First-principles data

a (010)-oriented orthorhombic HfO4Sn surface in Cmmm, orthorhombic (6.9 Å film) was studied in PBE, where its E_vac − E_CBM equals 4.94 eV.